| Formula | Space group | Case | Functional | Result |
|---|---|---|---|---|
| Nb6GaBi | Pm-3 | - | vdW-DF3-opt1 | density of states within about 0.2 eV of the Fermi level 1.375 states/eV per atom |
| Zr4LiZn3 | P4/mmm, No. 123 | - | BLYP | density of states within about 0.2 eV of the Fermi level 0.636 states/eV per atom |
| Ta2MoSi | P42/mmc | - | HSE06 | density of states within about 0.2 eV of the Fermi level 0.242 states/eV per atom |
| PtGe2 | Pnnm, No. 58 | +2% biaxial strain in (001), no Poisson relaxation | HSE06 | density of states within about 0.2 eV of the Fermi level 0.281 states/eV per atom; energy relative to the unstrained cell 15.66 meV/atom; mean in-plane stress, positive in tension 6.790 GPa |
| TiVC2 | P6_3/mmc, No. 194 | - | rSCAN | density of states within about 0.2 eV of the Fermi level 0.648 states/eV per atom |
| BaYZn4 | Immm, No. 71 | - | LDA | density of states within about 0.2 eV of the Fermi level 0.770 states/eV per atom |
| YAg2 | I4/mmm, No. 139 | - | LDA (VWN) | density of states within about 0.2 eV of the Fermi level 0.421 states/eV per atom; mean Fermi velocity 5.741 10⁵ m/s |
| Ta2NbRu2Cu | P4mm, No. 99 | - | r2SCAN | density of states within about 0.2 eV of the Fermi level 0.636 states/eV per atom; Drude plasma energy (mean over directions) 4.580 eV; Drude plasma energy (in the basal plane) 5.357 eV; resistivity times mean free path, ρλ (mean over directions) 11.28 10⁻¹⁶ Ω m²; resistivity times mean free path, ρλ (in the basal plane) 8.178 10⁻¹⁶ Ω m²; resistivity times mean free path, ρλ (along c) 46.55 10⁻¹⁶ Ω m² |
| FeAlGe | P4/nmm, No. 129 | applied [110]–[001] shear of +6.75% | PBEsol | density of states within about 0.2 eV of the Fermi level 0.627 states/eV per atom; energy relative to the unstrained cell 12.10 meV/atom; shear stress 4.146 GPa |
| SrMg3Cu2 | P6/mmm, No. 191 | at the lattice parameters of SrMg3Ag2 | OFR2 | density of states within about 0.2 eV of the Fermi level 0.522 states/eV per atom |
| CaF2-type NiSi2 | - | +2.25% (110) biaxial strain | PBEsol | density of states within about 0.2 eV of the Fermi level 0.312 states/eV per atom; mean Fermi velocity 6.486 10⁵ m/s; energy relative to the unstrained cell 9.511 meV/atom; mean in-plane stress, positive in tension 5.233 GPa |
| CaPdSi | P4/nmm | - | SCAN | density of states within about 0.2 eV of the Fermi level 0.556 states/eV per atom |